Relaxed structures from a DFT study of Be on Ga's site at the perfect screw dislocation in GaAs (F-43m)

They can include metastable forms and reference structures, such as a clean host or a free molecule. Learned potentials proposed many of the starting structures, and made any amorphous part.

The defect in the dipole's cell (As288BeGa287, charge -1), relaxed in r2SCAN:
576
Lattice="21.2493 -19.6576 2.0034 20.655 19.6576 -2.0062 0 0 16.0337" pbc="T T T"
Ga 30.103 10.229 -0.97
As 27.775 9.461 -0.754
Ga 13.842 6.889 -0.675
As 13.845 9.342 -0.744
As 25.469 6.16 -0.559
Ga 16.158 10.177 -0.595
Ga 23.128 10.257 -0.567
As 16.154 12.633 -0.558
Ga 25.43 13.557 -0.592
As 18.515 6.121 -0.503
Ga 20.828 6.96 -0.485
As 20.813 9.418 -0.528
As 23.115 12.716 -0.506
Ga 18.463 13.474 -0.471
Ga 18.549 3.667 -0.357
Ga 25.508 3.697 -0.375
As 18.438 15.929 -0.323
Ga 20.737 16.784 -0.294
Ga 23.277 0.421 -0.023
Ga 40.726 0.402 0.027
As 20.66 19.233 -0.03
As 27.696 -0.316 0.075
Ga 5.788 0.485 0.112
Ga 29.946 0.546 0.307
As 25.701 -3.646 0.386
Ga 14.124 -2.955 0.381
As 5.688 2.925 0.385
Ga 35.97 3.605 0.433
Ga 27.998 -2.738 0.461
As 33.664 2.733 0.608
Ga 8.004 3.699 0.619
As 11.854 -3.883 0.693
As 8.009 6.165 0.733
As 30.4 -6.939 0.839
Ga 11.81 -6.299 0.773
Ga 31.273 6.941 0.909
As 10.335 9.404 0.983
As 31.286 9.404 0.984
As 9.459 -6.971 1.12
Ga 10.331 6.944 1.063
Ga 32.708 -6.139 1.202
As 28.932 6.229 1.217
Ga 12.667 10.176 1.212
As 32.689 -3.657 1.299
As 12.729 2.785 1.331
Ga 28.885 3.798 1.3
Ga 26.616 10.276 1.293
As 15.02 6.09 1.376
Ga 24.311 6.989 1.448
As 17.327 9.377 1.427
As 24.298 9.449 1.421
As 26.616 12.74 1.364
Ga 14.98 13.45 1.431
Ga 7.04 -2.767 1.528
Ga 15.035 3.632 1.522
As 21.996 6.15 1.525
Ga 17.337 6.92 1.477
Ga 19.64 10.215 1.477
As 19.626 12.671 1.528
Ga 21.936 13.513 1.524
As 4.739 -3.639 1.586
Ga 35.022 -2.925 1.586
As 26.658 2.758 1.572
As 10.714 -0.567 1.66
As 19.718 2.848 1.682
Ga 22.028 3.691 1.665
As 21.899 15.967 1.682
As 34.877 -0.481 1.909
Ga 12.949 0.369 1.918
Be 26.596 0.445 1.875
As 17.51 -0.453 2.024
As 24.503 -0.331 1.982
Ga 2.282 0.44 2.005
Ga 19.809 0.399 1.969
Ga 37.204 0.373 2.008
As 6.957 -0.331 2.096
As 20.004 -16.806 2.293
Ga 22.307 -15.95 2.308
As 22.216 -3.672 2.282
Ga 17.574 -2.904 2.273
Ga 24.511 -2.766 2.31
As 22.283 -13.496 2.444
As 19.928 -6.981 2.44
Ga 22.24 -6.125 2.442
As 15.271 -3.752 2.403
As 37.163 2.814 2.388
Ga 4.533 3.734 2.406
Ga 17.62 -12.743 2.492
Ga 24.594 -12.656 2.517
As 17.619 -10.283 2.543
As 24.593 -10.199 2.545
Ga 19.933 -9.437 2.491
Ga 15.279 -6.206 2.538
As 15.305 -13.586 2.592
As 26.911 -6.897 2.602
As 29.259 -3.614 2.6
Ga 10.612 -2.914 2.612
Ga 26.907 -9.35 2.678
As 9.176 3.015 2.722
Ga 32.453 3.627 2.746
Ga 12.96 -9.482 2.76
As 12.967 -7.03 2.774
Ga 29.239 -6.077 2.784
As 32.47 6.095 2.838
Ga 29.955 0.586 2.921
Ga 30.109 10.244 3.039
Ga 9.077 0.609 3.067
As 11.524 6.11 3.137
As 33.918 -7.03 3.2
Ga 8.288 -6.101 3.189
As 30.111 2.996 3.243
Ga 11.527 3.642 3.23
Ga 13.844 6.918 3.337
Ga 27.778 7.001 3.271
As 13.833 9.379 3.269
As 27.782 9.46 3.269
As 8.315 -3.629 3.362
Ga 31.547 -2.902 3.364
As 25.472 6.163 3.439
Ga 16.154 10.189 3.414
Ga 23.125 10.248 3.441
As 16.144 12.646 3.45
Ga 25.427 13.548 3.409
Ga 25.516 3.695 3.518
As 18.508 6.11 3.504
Ga 20.823 6.952 3.518
As 20.81 9.41 3.479
As 23.114 12.706 3.5
Ga 18.455 13.483 3.539
As 36.217 -3.753 3.57
Ga 3.543 -2.833 3.649
As 16.223 2.81 3.586
Ga 18.537 3.653 3.649
Ga 38.518 -2.906 3.698
As 27.789 -0.322 3.747
As 23.196 2.882 3.686
As 18.424 15.939 3.688
Ga 20.725 16.791 3.72
As 38.45 -0.454 3.948
Ga 23.281 0.423 3.92
As 3.386 -0.393 3.991
As 20.986 -0.42 3.99
Ga 16.271 0.37 3.966
Ga 40.743 0.403 4.002
As 20.634 19.24 3.995
As 13.94 -0.482 4.069
Ga 5.653 0.442 4.076
Ga 33.871 0.363 4.06
As 23.479 -16.769 4.287
Ga 18.819 -15.999 4.329
As 18.743 -3.724 4.29
Ga 21.045 -2.867 4.254
As 31.631 -0.559 4.32
Ga 18.763 -6.177 4.437
As 25.69 -3.628 4.374
Ga 14.08 -2.927 4.388
Ga 27.975 -2.707 4.408
As 5.709 2.91 4.394
As 18.798 -13.542 4.474
As 25.761 -13.47 4.527
Ga 21.11 -12.694 4.457
As 21.105 -10.238 4.497
Ga 23.419 -9.391 4.532
As 16.454 -7.021 4.527
As 23.414 -6.935 4.47
Ga 35.973 3.63 4.457
Ga 14.136 -12.767 4.643
Ga 16.454 -9.476 4.564
Ga 25.728 -6.08 4.559
As 33.67 2.782 4.645
Ga 28.075 -12.648 4.698
As 14.143 -10.313 4.713
As 28.076 -10.197 4.704
As 11.745 -3.662 4.679
Ga 7.998 3.836 4.68
Ga 11.758 -6.149 4.774
As 7.988 6.258 4.756
Ga 30.402 -9.415 4.935
As 30.41 -6.962 4.85
Ga 31.276 6.934 4.907
As 10.339 9.415 4.994
As 31.286 9.397 4.985
As 9.45 -6.948 5.137
Ga 10.335 6.958 5.07
Ga 32.761 -6.292 5.2
As 28.959 6.156 5.236
As 32.8 -3.878 5.279
Ga 28.951 3.685 5.345
Ga 12.666 10.185 5.254
Ga 26.604 10.285 5.297
As 12.723 2.735 5.369
As 15.015 6.073 5.38
Ga 24.306 6.977 5.449
As 17.326 9.374 5.431
As 24.295 9.439 5.428
As 26.6 12.739 5.376
Ga 7.06 -2.81 5.502
Ga 15.033 3.607 5.537
As 21.991 6.151 5.532
Ga 17.333 6.914 5.484
Ga 19.641 10.214 5.482
As 19.63 12.673 5.531
Ga 14.98 13.446 5.454
Ga 21.943 13.517 5.528
As 4.746 -3.655 5.585
Ga 35.068 -2.956 5.592
As 26.639 2.911 5.576
Ga 9.042 0.556 5.674
As 19.718 2.849 5.685
Ga 22.026 3.695 5.661
As 21.911 15.974 5.682
Ga 26.762 0.463 5.808
As 35.129 -0.506 5.932
Ga 19.799 0.399 5.937
As 17.51 -0.46 5.968
As 6.833 -0.388 6.026
As 24.444 -0.375 5.978
Ga 37.371 0.375 6.018
Ga 12.855 0.329 6.132
Ga 2.274 0.44 6.05
As 20.004 -16.808 6.296
Ga 22.306 -15.958 6.31
As 22.214 -3.678 6.298
Ga 17.566 -2.908 6.265
Ga 24.52 -2.814 6.328
As 22.285 -13.502 6.45
As 15.265 -3.76 6.383
As 37.191 2.81 6.388
Ga 4.529 3.733 6.388
Ga 17.625 -12.734 6.504
Ga 24.596 -12.658 6.525
Ga 19.936 -9.435 6.502
As 19.929 -6.979 6.453
Ga 15.277 -6.214 6.532
Ga 22.242 -6.131 6.453
As 15.312 -13.569 6.612
As 17.622 -10.277 6.556
As 24.589 -10.204 6.552
As 26.901 -6.921 6.602
As 29.219 -3.64 6.572
Ga 12.958 -9.484 6.733
Ga 26.908 -9.377 6.679
As 12.959 -7.028 6.72
As 9.171 2.871 6.653
Ga 29.219 -6.095 6.777
Ga 10.61 -3.014 6.826
Ga 32.425 3.637 6.786
As 31.646 -0.594 6.916
As 32.456 6.104 6.852
Ga 30.105 10.23 7.045
As 10.698 -0.589 7.083
As 11.509 6.103 7.14
Ga 8.267 -6.108 7.209
Ga 31.552 -3.019 7.167
Ga 11.482 3.64 7.206
Ga 27.773 7.013 7.248
As 33.913 -7.021 7.27
As 30.119 2.865 7.334
Ga 13.842 6.888 7.342
As 13.844 9.342 7.273
As 27.775 9.462 7.261
As 8.272 -3.65 7.402
Ga 16.159 10.177 7.422
Ga 23.129 10.254 7.447
Ga 25.43 13.557 7.424
As 18.516 6.121 7.513
As 25.468 6.173 7.451
Ga 20.828 6.96 7.528
As 20.813 9.417 7.488
As 16.154 12.633 7.459
As 23.116 12.714 7.51
Ga 18.463 13.475 7.546
As 36.213 -3.759 7.607
As 16.247 2.816 7.601
Ga 25.492 3.714 7.592
Ga 38.511 -2.908 7.722
Ga 3.56 -2.825 7.65
As 23.181 2.885 7.693
Ga 18.549 3.667 7.656
As 18.438 15.929 7.694
Ga 20.737 16.784 7.723
Ga 33.796 0.324 7.862
Ga 23.241 0.433 7.935
As 38.446 -0.46 8.019
As 3.484 -0.38 8.004
As 20.94 -0.419 7.989
As 27.781 -0.387 7.95
Ga 16.437 0.379 7.968
Ga 40.727 0.402 8.043
As 20.659 19.233 7.988
As 14.193 -0.504 8.055
Ga 5.788 0.485 8.129
As 23.472 -16.766 8.3
Ga 18.833 -15.989 8.338
As 18.726 -3.719 8.296
Ga 21.03 -2.867 8.262
Ga 29.988 0.549 8.321
Ga 18.753 -6.174 8.445
As 25.702 -3.652 8.397
Ga 14.125 -2.955 8.397
As 5.688 2.925 8.401
Ga 35.974 3.606 8.449
As 18.806 -13.537 8.481
As 25.763 -13.469 8.538
Ga 21.116 -12.694 8.463
As 21.108 -10.24 8.504
Ga 23.421 -9.397 8.542
As 16.44 -7.014 8.537
As 23.412 -6.944 8.481
Ga 28.017 -2.803 8.478
Ga 16.444 -9.472 8.574
Ga 25.728 -6.103 8.568
As 33.669 2.732 8.622
Ga 8.004 3.699 8.636
Ga 14.126 -12.75 8.655
Ga 28.071 -12.627 8.742
As 14.123 -10.285 8.722
As 28.076 -10.178 8.729
As 11.855 -3.882 8.709
As 8.009 6.165 8.75
Ga 11.811 -6.298 8.789
Ga 30.409 -9.404 8.947
As 30.402 -6.942 8.853
Ga 31.283 6.951 8.924
As 10.335 9.405 9.002
As 31.29 9.411 9
As 9.459 -6.97 9.136
Ga 10.33 6.944 9.081
Ga 32.711 -6.146 9.219
As 28.939 6.25 9.234
Ga 12.667 10.175 9.229
As 32.696 -3.664 9.313
As 12.73 2.784 9.348
Ga 28.95 3.825 9.311
Ga 26.617 10.276 9.309
As 15.021 6.09 9.393
As 17.327 9.376 9.444
As 24.298 9.449 9.437
As 26.616 12.74 9.381
Ga 14.98 13.449 9.449
Ga 7.04 -2.767 9.545
Ga 15.037 3.631 9.539
As 21.995 6.151 9.542
Ga 17.338 6.919 9.494
Ga 24.308 6.99 9.465
Ga 19.641 10.214 9.494
As 19.626 12.671 9.545
Ga 21.936 13.511 9.54
As 4.739 -3.64 9.602
Ga 35.027 -2.927 9.603
As 26.663 2.902 9.595
As 10.715 -0.567 9.677
As 19.717 2.849 9.699
Ga 22.023 3.694 9.683
As 21.899 15.966 9.699
As 34.887 -0.483 9.925
Ga 12.951 0.369 9.935
Ga 26.614 0.432 9.915
As 17.509 -0.453 10.04
As 24.343 -0.396 10
Ga 2.281 0.44 10.022
Ga 19.805 0.401 9.987
Ga 37.211 0.373 10.025
As 6.958 -0.331 10.113
As 20.005 -16.806 10.31
Ga 22.307 -15.951 10.324
As 22.2 -3.69 10.301
Ga 17.574 -2.904 10.29
Ga 24.504 -2.835 10.338
As 15.271 -3.751 10.419
As 37.165 2.814 10.405
Ga 4.533 3.734 10.423
As 22.283 -13.497 10.461
Ga 17.621 -12.744 10.509
Ga 24.594 -12.658 10.533
Ga 19.932 -9.442 10.508
As 19.922 -6.987 10.457
Ga 22.234 -6.141 10.46
As 15.306 -13.586 10.609
As 17.618 -10.285 10.559
As 24.593 -10.2 10.562
As 26.911 -6.901 10.62
Ga 15.28 -6.205 10.555
As 29.265 -3.623 10.625
Ga 10.613 -2.914 10.629
Ga 26.907 -9.354 10.695
As 9.177 3.014 10.738
Ga 12.963 -9.478 10.777
As 12.969 -7.027 10.79
Ga 29.242 -6.09 10.801
Ga 32.47 3.631 10.763
Ga 30.022 0.601 10.924
As 32.473 6.099 10.855
Ga 9.077 0.609 11.084
Ga 30.11 10.246 11.057
As 33.918 -7.032 11.22
Ga 8.288 -6.101 11.205
Ga 11.527 3.642 11.247
As 11.524 6.109 11.154
As 30.125 3.007 11.272
Ga 27.781 7.004 11.295
As 13.833 9.379 11.286
As 27.782 9.462 11.287
As 8.315 -3.629 11.379
Ga 31.561 -2.912 11.378
Ga 13.844 6.917 11.354
Ga 16.154 10.189 11.431
Ga 25.427 13.547 11.426
As 18.509 6.11 11.522
As 25.468 6.18 11.465
Ga 20.823 6.952 11.538
As 20.811 9.409 11.496
Ga 23.125 10.247 11.46
As 16.144 12.645 11.467
As 23.114 12.705 11.517
As 36.218 -3.754 11.589
As 16.224 2.809 11.603
Ga 25.497 3.722 11.591
Ga 18.456 13.483 11.556
Ga 38.518 -2.906 11.716
Ga 3.543 -2.833 11.666
As 23.189 2.884 11.708
Ga 18.538 3.652 11.67
As 18.424 15.939 11.706
Ga 20.725 16.791 11.736
As 27.908 -0.326 11.911
As 38.45 -0.454 11.968
As 3.385 -0.393 12.008
As 20.968 -0.423 12.016
Ga 16.274 0.37 11.986
Ga 23.251 0.434 11.996
Ga 40.742 0.402 12.02
As 20.633 19.24 12.013
As 13.943 -0.482 12.087
Ga 5.653 0.441 12.093
Ga 33.89 0.366 12.077
As 23.479 -16.769 12.304
Ga 18.821 -15.999 12.346
As 18.74 -3.726 12.308
Ga 21.042 -2.871 12.28
As 31.659 -0.571 12.332
As 25.693 -3.634 12.406
Ga 14.081 -2.927 12.405
As 5.709 2.91 12.411
As 18.798 -13.542 12.491
As 25.761 -13.47 12.544
Ga 21.11 -12.695 12.474
As 21.104 -10.239 12.514
Ga 23.419 -9.395 12.55
As 16.453 -7.022 12.545
As 23.412 -6.938 12.49
Ga 18.762 -6.179 12.456
Ga 27.996 -2.76 12.463
Ga 35.976 3.63 12.475
Ga 16.455 -9.476 12.581
Ga 25.727 -6.09 12.579
Ga 14.14 -12.765 12.66
Ga 28.075 -12.649 12.716
As 14.144 -10.312 12.73
As 28.076 -10.197 12.722
As 11.746 -3.662 12.696
As 33.674 2.782 12.665
Ga 7.998 3.836 12.697
Ga 11.759 -6.148 12.791
As 7.988 6.258 12.774
As 30.408 -6.96 12.874
Ga 31.276 6.933 12.926
Ga 30.401 -9.414 12.954
As 10.339 9.416 13.012
As 31.286 9.397 13.003
Ga 10.335 6.958 13.087
As 9.45 -6.946 13.154
Ga 32.761 -6.294 13.219
As 32.8 -3.88 13.301
As 28.958 6.156 13.257
Ga 12.666 10.186 13.272
Ga 26.604 10.285 13.317
As 12.723 2.735 13.386
Ga 28.949 3.685 13.378
As 15.015 6.072 13.397
As 17.326 9.373 13.448
As 24.294 9.441 13.449
As 26.6 12.739 13.393
Ga 7.06 -2.81 13.519
Ga 17.333 6.913 13.502
Ga 24.304 6.979 13.483
Ga 19.641 10.214 13.5
As 19.631 12.672 13.547
Ga 14.98 13.447 13.471
Ga 21.943 13.517 13.545
As 4.746 -3.656 13.602
Ga 35.068 -2.956 13.611
As 26.639 2.91 13.614
Ga 15.033 3.607 13.555
As 21.99 6.15 13.551
Ga 9.041 0.556 13.69
As 19.718 2.848 13.706
Ga 22.027 3.694 13.697
As 21.911 15.974 13.699
Ga 26.769 0.465 13.936
As 17.51 -0.46 13.991
As 35.127 -0.507 13.959
As 6.832 -0.388 14.043
As 24.446 -0.373 14.013
Ga 19.799 0.398 13.974
Ga 37.369 0.374 14.039
Ga 12.855 0.328 14.149
Ga 2.274 0.44 14.067
As 20.004 -16.808 14.314
Ga 22.306 -15.958 14.327
As 22.213 -3.678 14.319
Ga 17.565 -2.908 14.286
As 15.264 -3.761 14.4
Ga 24.518 -2.814 14.36
As 37.19 2.81 14.407
Ga 4.529 3.733 14.405
As 22.285 -13.502 14.467
Ga 17.625 -12.734 14.521
Ga 24.596 -12.658 14.543
Ga 19.935 -9.435 14.52
As 19.928 -6.979 14.471
Ga 22.241 -6.131 14.472
As 15.312 -13.569 14.63
As 17.622 -10.277 14.573
As 24.589 -10.204 14.57
As 26.899 -6.922 14.624
Ga 15.277 -6.214 14.55
As 29.212 -3.633 14.613
Ga 26.907 -9.377 14.697
As 12.959 -7.029 14.737
As 9.171 2.871 14.67
Ga 12.958 -9.485 14.751
Ga 29.214 -6.09 14.801
Ga 10.61 -3.015 14.843
Ga 32.414 3.636 14.81
As 31.622 -0.582 14.931
As 32.454 6.102 14.871
As 10.698 -0.589 15.1
Ga 8.267 -6.109 15.227
Ga 31.553 -3.007 15.183
Ga 11.482 3.64 15.222
As 11.509 6.103 15.156
As 33.912 -7.02 15.29
Ga 27.768 7.011 15.272
As 8.272 -3.65 15.419
As 30.112 2.866 15.362
As 36.212 -3.759 15.626
As 16.246 2.816 15.619
Ga 38.509 -2.908 15.739
Ga 3.56 -2.825 15.667
As 23.189 2.876 15.714
Ga 33.778 0.326 15.881
As 38.445 -0.461 16.039
As 3.485 -0.38 16.021
As 20.96 -0.415 16.015
Ga 16.434 0.379 15.988
As 14.191 -0.504 16.073
As 23.472 -16.766 16.317
As 18.727 -3.718 16.314
Ga 21.031 -2.861 16.286
Ga 18.832 -15.989 16.355
As 18.806 -13.537 16.499
Ga 21.115 -12.693 16.48
As 21.107 -10.239 16.522
As 23.413 -6.942 16.499
Ga 18.753 -6.172 16.464
As 25.763 -13.469 16.556
Ga 16.444 -9.472 16.591
Ga 23.42 -9.395 16.56
As 16.441 -7.014 16.555
Ga 25.725 -6.093 16.586
Ga 14.123 -12.751 16.673
As 14.122 -10.286 16.739
As 28.076 -10.178 16.747
Ga 28.071 -12.626 16.759
Ga 30.409 -9.402 16.964
